{"formula": "corundum (Al2O3)", "case": "Si_Al-Si_Al, charge state -2, C3 symmetry", "xc": "HSE06 at r²SCAN's lattice", "mean Si–O distance (defect Si to 3 O neighbours) [Å]": 1.633}